Calculated properties

* CdZn4Se4S (Imm2): G0W0 from r²SCAN (with r²SCAN's spin-orbit coupling added) minimum vertical band gap from one-shot GW with spin-orbit coupling 2.47 eV, calculated ΔEg (direct minus fundamental, SOC-corrected G0W0) 0.00 eV
* rutile GeO2: G0W0 from r²SCAN (with r²SCAN's spin-orbit coupling added) minimum vertical band gap from one-shot GW with spin-orbit coupling 4.50 eV, calculated ΔEg (direct minus fundamental, SOC-corrected G0W0) 0.00 eV
* La2ReO5 (I4/m): G0W0 from r²SCAN (with r²SCAN's spin-orbit coupling added) minimum vertical band gap from one-shot GW with spin-orbit coupling 2.30 eV, calculated ΔEg (direct minus fundamental, SOC-corrected G0W0) 0.00 eV
* SrReN3 (Pbcm): G0W0 from r²SCAN (with r²SCAN's spin-orbit coupling added) minimum vertical band gap from one-shot GW with spin-orbit coupling 2.50 eV, calculated ΔEg (direct minus fundamental, SOC-corrected G0W0) 0.00 eV
* Zn2GeSiP4 (I-4): G0W0 from r²SCAN (with r²SCAN's spin-orbit coupling added) minimum vertical band gap from one-shot GW with spin-orbit coupling 2.18 eV, calculated ΔEg (direct minus fundamental, SOC-corrected G0W0) 0.13 eV
* columbite MgNb2O6: G0W0 from r²SCAN (with r²SCAN's spin-orbit coupling added) minimum vertical band gap from one-shot GW with spin-orbit coupling 5.56 eV, calculated ΔEg (direct minus fundamental, SOC-corrected G0W0) 0.00 eV
* Ca4BiI5 (C2/m): G0W0 from r²SCAN (with r²SCAN's spin-orbit coupling added) minimum vertical band gap from one-shot GW with spin-orbit coupling 2.72 eV, calculated ΔEg (direct minus fundamental, SOC-corrected G0W0) 0.06 eV
* InAlSb2 (P-4m2): G0W0 from r²SCAN (with r²SCAN's spin-orbit coupling added) minimum vertical band gap from one-shot GW with spin-orbit coupling 1.17 eV, calculated ΔEg (direct minus fundamental, SOC-corrected G0W0) 0.00 eV
* Li2Ti4O9 (P-3c1): G0W0 from r²SCAN minimum vertical band gap from one-shot GW with spin-orbit coupling 5.04 eV, calculated ΔEg (direct minus fundamental, SOC-corrected G0W0) 0.09 eV
* YAl2N3 (Cmc21): G0W0 from r²SCAN (with r²SCAN's spin-orbit coupling added) minimum vertical band gap from one-shot GW with spin-orbit coupling 4.06 eV, calculated ΔEg (direct minus fundamental, SOC-corrected G0W0) 0.13 eV
* AgZnInTe3 (Cm): G0W0 from r²SCAN (with r²SCAN's spin-orbit coupling added) minimum vertical band gap from one-shot GW with spin-orbit coupling 0.99 eV, calculated ΔEg (direct minus fundamental, SOC-corrected G0W0) 0.00 eV
* NaZnAs (P4/nmm): G0W0 from r²SCAN (with r²SCAN's spin-orbit coupling added) minimum vertical band gap from one-shot GW with spin-orbit coupling 1.29 eV, calculated ΔEg (direct minus fundamental, SOC-corrected G0W0) 0.00 eV
* Mg2ZnSeS2 (Cmc2_1): G0W0 from r²SCAN (with r²SCAN's spin-orbit coupling added) minimum vertical band gap from one-shot GW with spin-orbit coupling 4.50 eV, calculated ΔEg (direct minus fundamental, SOC-corrected G0W0) 0.00 eV
* Li2HgSnSe4 (I-42m): G0W0 from r²SCAN (with r²SCAN's spin-orbit coupling added) minimum vertical band gap from one-shot GW with spin-orbit coupling 2.03 eV, calculated ΔEg (direct minus fundamental, SOC-corrected G0W0) 0.00 eV
* PbSc2Te4 (Pnma): G0W0 from r²SCAN (with r²SCAN's spin-orbit coupling added) minimum vertical band gap from one-shot GW with spin-orbit coupling 1.50 eV, calculated ΔEg (direct minus fundamental, SOC-corrected G0W0) 0.32 eV
* SrGe(PO4)2 (C2/m): G0W0 from r²SCAN (with r²SCAN's spin-orbit coupling added) minimum vertical band gap from one-shot GW with spin-orbit coupling 8.18 eV, calculated ΔEg (direct minus fundamental, SOC-corrected G0W0) 0.20 eV
* Cs2Mg3SnP4 (Ibam): G0W0 from r²SCAN (with r²SCAN's spin-orbit coupling added) minimum vertical band gap from one-shot GW with spin-orbit coupling 2.70 eV, calculated ΔEg (direct minus fundamental, SOC-corrected G0W0) 0.00 eV
* SnO2 (P3_121): G0W0 from r²SCAN (with r²SCAN's spin-orbit coupling added) minimum vertical band gap from one-shot GW with spin-orbit coupling 4.59 eV, calculated ΔEg (direct minus fundamental, SOC-corrected G0W0) 0.00 eV
* Sr3Sc4O9 (R3): G0W0 from r²SCAN (with r²SCAN's spin-orbit coupling added) minimum vertical band gap from one-shot GW with spin-orbit coupling 5.65 eV, calculated ΔEg (direct minus fundamental, SOC-corrected G0W0) 0.03 eV
* Zn2TeS (I-42d): G0W0 from r²SCAN (with r²SCAN's spin-orbit coupling added) minimum vertical band gap from one-shot GW with spin-orbit coupling 2.69 eV, calculated ΔEg (direct minus fundamental, SOC-corrected G0W0) 0.00 eV
* CdInPS (Pmn21): G0W0 from r²SCAN (with r²SCAN's spin-orbit coupling added) minimum vertical band gap from one-shot GW with spin-orbit coupling 1.58 eV, calculated ΔEg (direct minus fundamental, SOC-corrected G0W0) 0.00 eV
* AgCd2GaTe4 (I-42m): G0W0 from r²SCAN (with r²SCAN's spin-orbit coupling added) minimum vertical band gap from one-shot GW with spin-orbit coupling 1.43 eV, calculated ΔEg (direct minus fundamental, SOC-corrected G0W0) 0.00 eV
* geikielite (MgTiO3): G0W0 from r²SCAN minimum vertical band gap from one-shot GW with spin-orbit coupling 6.01 eV, calculated ΔEg (direct minus fundamental, SOC-corrected G0W0) 0.02 eV
* Zn2TeSe (R3m): G0W0 from r²SCAN (with r²SCAN's spin-orbit coupling added) minimum vertical band gap from one-shot GW with spin-orbit coupling 1.58 eV, calculated ΔEg (direct minus fundamental, SOC-corrected G0W0) 0.00 eV